Relaxed structures from a DFT study of Al(CH3)F adsorbed on Al/Ru-terminated RuAl(110)

They can include metastable forms and reference structures, such as a clean host or a free molecule. Learned potentials proposed many of the starting structures, and made any amorphous part.

A slab (Al33CFH3Ru32), relaxed in rev-vdW-DF2 with the first 32 atoms held:
70
Lattice="10.3674 0 0 -3.4558 9.7744 0 0 0 25" pbc="T T F"
Ru 0.864 1.222 6
Al 3.456 1.222 6
Ru 6.048 1.222 6
Al 8.639 1.222 6
Al 0 3.665 6
Ru 2.592 3.665 6
Al 5.184 3.665 6
Ru 7.776 3.665 6
Ru -0.864 6.109 6
Al 1.728 6.109 6
Ru 4.32 6.109 6
Al 6.912 6.109 6
Al -1.728 8.553 6
Ru 0.864 8.553 6
Al 3.456 8.553 6
Ru 6.048 8.553 6
Al 0 0 8.116
Ru 2.592 0 8.116
Al 5.184 0 8.116
Ru 7.776 0 8.116
Ru -0.864 2.444 8.116
Al 1.728 2.444 8.116
Ru 4.32 2.444 8.116
Al 6.912 2.444 8.116
Al -1.728 4.887 8.116
Ru 0.864 4.887 8.116
Al 3.456 4.887 8.116
Ru 6.048 4.887 8.116
Ru -2.592 7.331 8.116
Al 0 7.331 8.116
Ru 2.592 7.331 8.116
Al 5.184 7.331 8.116
Ru 0.857 1.227 10.211
Al 3.456 1.222 10.229
Ru 6.043 1.206 10.249
Al 8.638 1.227 10.211
Al -0.004 3.668 10.208
Ru 2.585 3.67 10.211
Al 5.196 3.677 10.172
Ru 7.778 3.665 10.21
Ru -0.863 6.107 10.21
Al 1.723 6.109 10.211
Ru 4.317 6.109 10.208
Al 6.911 6.109 10.22
Al -1.735 8.537 10.172
Al 3.461 8.549 10.193
Ru 0.877 8.562 10.249
Ru 6.047 8.555 10.208
Al 1.746 2.43 12.32
Al 6.945 2.422 12.345
Ru -0.852 2.464 12.304
Ru 4.339 2.515 12.301
Ru 6.026 4.84 12.301
Ru 0.85 4.869 12.304
Al 8.612 4.907 12.344
Al 0.031 7.307 12.345
Ru 2.632 7.331 12.28
Al 5.234 7.295 12.343
Ru -2.555 7.368 12.301
Ru -0.925 9.733 12.301
Ru 4.332 9.736 12.28
Al 10.339 0.017 12.354
Al 3.431 4.909 12.354
Al 1.734 9.77 12.477
Al 3.542 1.161 14.312
F 5.03 0.107 14.435
H 1.99 2.252 16.046
C 2.89 1.623 16.1
H 2.643 0.709 16.663
H 3.665 2.17 16.658

A slab (Al33CFH3Ru32), relaxed in rev-vdW-DF2 with the first 32 atoms held:
70
Lattice="10.3674 0 0 -3.4558 9.7744 0 0 0 25" pbc="T T F"
Ru 0.864 1.222 6
Al 3.456 1.222 6
Ru 6.048 1.222 6
Al 8.639 1.222 6
Al 0 3.665 6
Ru 2.592 3.665 6
Al 5.184 3.665 6
Ru 7.776 3.665 6
Ru -0.864 6.109 6
Al 1.728 6.109 6
Ru 4.32 6.109 6
Al 6.912 6.109 6
Al -1.728 8.553 6
Ru 0.864 8.553 6
Al 3.456 8.553 6
Ru 6.048 8.553 6
Al 0 0 8.116
Ru 2.592 0 8.116
Al 5.184 0 8.116
Ru 7.776 0 8.116
Ru -0.864 2.444 8.116
Al 1.728 2.444 8.116
Ru 4.32 2.444 8.116
Al 6.912 2.444 8.116
Al -1.728 4.887 8.116
Ru 0.864 4.887 8.116
Al 3.456 4.887 8.116
Ru 6.048 4.887 8.116
Ru -2.592 7.331 8.116
Al 0 7.331 8.116
Ru 2.592 7.331 8.116
Al 5.184 7.331 8.116
Ru 0.866 1.214 10.219
Al 3.443 1.203 10.226
Ru 6.039 1.235 10.207
Al 8.634 1.218 10.204
Al 0.012 3.666 10.217
Ru 2.608 3.66 10.208
Al 5.196 3.682 10.214
Ru 7.786 3.663 10.208
Ru -0.867 6.107 10.212
Al 1.727 6.101 10.204
Ru 4.314 6.117 10.208
Al 6.902 6.095 10.172
Ru 6.047 8.548 10.212
Ru 0.857 8.551 10.219
Al 3.453 8.563 10.216
Al -1.719 8.564 10.268
Ru 7.777 0.034 12.305
Ru 9.489 2.424 12.291
Al 1.706 2.463 12.319
Ru 4.331 2.459 12.273
Al 6.898 2.478 12.342
Ru 0.896 4.9 12.305
Al 3.494 4.886 12.342
Ru 6.09 4.945 12.301
Al -0.024 7.333 12.305
Ru 2.579 7.311 12.291
Ru 7.728 7.262 12.328
Al -3.444 9.752 12.305
Al 1.755 9.76 12.317
Al -1.682 4.859 12.351
Al 5.143 7.364 12.351
Ru 2.633 0.055 12.494
Al -1.781 8.481 14.297
H 3.521 1.279 14.608
C 2.898 0.4 14.818
H 2.074 0.773 15.45
H 0.073 9.51 15.434
F -2.145 7.98 15.846

A slab (Al33CFH3Ru32), relaxed in rev-vdW-DF2 with the first 32 atoms held:
70
Lattice="10.3674 0 0 -3.4558 9.7744 0 0 0 25" pbc="T T F"
Ru 0.864 1.222 6
Al 3.456 1.222 6
Ru 6.048 1.222 6
Al 8.639 1.222 6
Al 0 3.665 6
Ru 2.592 3.665 6
Al 5.184 3.665 6
Ru 7.776 3.665 6
Ru -0.864 6.109 6
Al 1.728 6.109 6
Ru 4.32 6.109 6
Al 6.912 6.109 6
Al -1.728 8.553 6
Ru 0.864 8.553 6
Al 3.456 8.553 6
Ru 6.048 8.553 6
Al 0 0 8.116
Ru 2.592 0 8.116
Al 5.184 0 8.116
Ru 7.776 0 8.116
Ru -0.864 2.444 8.116
Al 1.728 2.444 8.116
Ru 4.32 2.444 8.116
Al 6.912 2.444 8.116
Al -1.728 4.887 8.116
Ru 0.864 4.887 8.116
Al 3.456 4.887 8.116
Ru 6.048 4.887 8.116
Ru -2.592 7.331 8.116
Al 0 7.331 8.116
Ru 2.592 7.331 8.116
Al 5.184 7.331 8.116
Ru 0.859 1.225 10.214
Al 3.454 1.218 10.211
Ru 6.056 1.222 10.202
Al 8.634 1.214 10.223
Al -0.004 3.66 10.182
Ru 2.601 3.663 10.219
Al 5.194 3.664 10.203
Ru 7.78 3.662 10.214
Ru -0.869 6.117 10.219
Al 1.731 6.113 10.242
Ru 4.306 6.109 10.214
Al 6.909 6.106 10.211
Ru 0.869 8.54 10.214
Al -1.732 8.562 10.203
Al 3.457 8.554 10.244
Ru 6.045 8.561 10.202
Al 5.122 0.047 12.287
Ru -0.846 2.468 12.283
Ru 4.331 2.469 12.287
Ru 0.845 4.86 12.323
Al 3.452 4.919 12.322
Ru 6.054 4.853 12.294
Al 0.031 7.338 12.322
Al 5.249 7.287 12.287
Ru -2.572 7.35 12.287
Ru -0.897 9.769 12.294
Al 10.323 0.01 12.351
Al 1.741 2.44 12.361
Al 6.936 2.404 12.352
Al 8.632 4.898 12.362
Ru 4.29 9.731 12.388
Ru 2.66 7.426 12.53
H 4.131 9.512 14.237
Al 1.664 6.021 14.28
C 3.447 8.548 14.26
H 4.067 7.89 14.887
H 2.62 8.917 14.883
F 1.674 6.038 15.943

A slab (Al33CFH3Ru32), relaxed in rev-vdW-DF2 with the first 32 atoms held:
70
Lattice="10.3674 0 0 -3.4558 9.7744 0 0 0 25" pbc="T T F"
Ru 0.864 1.222 6
Al 3.456 1.222 6
Ru 6.048 1.222 6
Al 8.639 1.222 6
Al 0 3.665 6
Ru 2.592 3.665 6
Al 5.184 3.665 6
Ru 7.776 3.665 6
Ru -0.864 6.109 6
Al 1.728 6.109 6
Ru 4.32 6.109 6
Al 6.912 6.109 6
Al -1.728 8.553 6
Ru 0.864 8.553 6
Al 3.456 8.553 6
Ru 6.048 8.553 6
Al 0 0 8.116
Ru 2.592 0 8.116
Al 5.184 0 8.116
Ru 7.776 0 8.116
Ru -0.864 2.444 8.116
Al 1.728 2.444 8.116
Ru 4.32 2.444 8.116
Al 6.912 2.444 8.116
Al -1.728 4.887 8.116
Ru 0.864 4.887 8.116
Al 3.456 4.887 8.116
Ru 6.048 4.887 8.116
Ru -2.592 7.331 8.116
Al 0 7.331 8.116
Ru 2.592 7.331 8.116
Al 5.184 7.331 8.116
Ru 0.858 1.223 10.207
Al 3.449 1.212 10.213
Ru 6.039 1.222 10.21
Al 8.633 1.228 10.216
Al 0.001 3.663 10.209
Ru 2.596 3.657 10.21
Al 5.192 3.676 10.228
Ru 7.771 3.672 10.212
Ru -0.856 6.109 10.212
Al 1.736 6.105 10.216
Ru 4.328 6.107 10.212
Ru 0.867 8.548 10.207
Al -1.722 8.561 10.177
Al 3.453 8.553 10.209
Ru 6.045 8.56 10.212
Al 6.904 6.098 10.255
Ru 7.749 -0.001 12.301
Al 10.337 0.018 12.348
Al 1.734 2.412 12.34
Ru 4.309 2.428 12.287
Al 6.918 2.436 12.329
Ru -0.862 2.459 12.301
Al -1.727 4.91 12.309
Ru 0.873 4.861 12.301
Al 3.447 4.89 12.329
Al 0.028 7.308 12.347
Ru 2.607 7.338 12.3
Al 5.207 7.34 12.309
Ru -2.568 7.365 12.342
Ru -0.897 9.727 12.298
Al 1.697 9.769 12.339
Ru 6.023 4.85 12.394
Al 7.149 6.43 14.502
F 6.136 5.042 14.759
H -1.994 8.032 16.108
C 7.706 7.17 16.231
H -2.141 6.395 16.817
H 6.818 7.486 16.801

A slab (Al33CFH3Ru32), relaxed in rev-vdW-DF2 with the first 32 atoms held:
70
Lattice="10.3674 0 0 -3.4558 9.7744 0 0 0 25" pbc="T T F"
Ru 0.864 1.222 6
Al 3.456 1.222 6
Ru 6.048 1.222 6
Al 8.639 1.222 6
Al 0 3.665 6
Ru 2.592 3.665 6
Al 5.184 3.665 6
Ru 7.776 3.665 6
Ru -0.864 6.109 6
Al 1.728 6.109 6
Ru 4.32 6.109 6
Al 6.912 6.109 6
Al -1.728 8.553 6
Ru 0.864 8.553 6
Al 3.456 8.553 6
Ru 6.048 8.553 6
Al 0 0 8.116
Ru 2.592 0 8.116
Al 5.184 0 8.116
Ru 7.776 0 8.116
Ru -0.864 2.444 8.116
Al 1.728 2.444 8.116
Ru 4.32 2.444 8.116
Al 6.912 2.444 8.116
Al -1.728 4.887 8.116
Ru 0.864 4.887 8.116
Al 3.456 4.887 8.116
Ru 6.048 4.887 8.116
Ru -2.592 7.331 8.116
Al 0 7.331 8.116
Ru 2.592 7.331 8.116
Al 5.184 7.331 8.116
Ru 0.86 1.22 10.212
Al 3.454 1.214 10.204
Ru 6.041 1.231 10.208
Al 8.629 1.208 10.172
Ru 2.585 3.664 10.219
Al 5.181 3.677 10.217
Ru 7.775 3.661 10.212
Ru -0.863 6.102 10.219
Al 1.714 6.09 10.226
Ru 4.31 6.123 10.208
Al 6.905 6.105 10.204
Ru 0.881 8.548 10.208
Ru 6.058 8.55 10.208
Al -1.716 8.554 10.217
Al 3.468 8.57 10.214
Al 0.008 3.677 10.268
Ru 2.624 0.013 12.306
Ru 7.816 0.058 12.302
Al 1.704 2.446 12.305
Ru 4.307 2.424 12.291
Ru 9.455 2.376 12.327
Al -1.717 4.866 12.305
Al 3.482 4.873 12.318
Ru 6.049 4.921 12.306
Ru 2.603 7.347 12.272
Ru 7.761 7.312 12.29
Al -0.023 7.35 12.319
Al 5.17 7.365 12.342
Al 1.765 9.773 12.342
Al 6.87 2.477 12.351
Al -3.41 9.747 12.351
Ru 0.903 4.943 12.494
Al -0.052 3.593 14.297
H 1.784 6.17 14.609
C 1.157 5.293 14.82
H 1.783 4.632 15.444
H 0.329 5.671 15.444
F -0.415 3.087 15.845
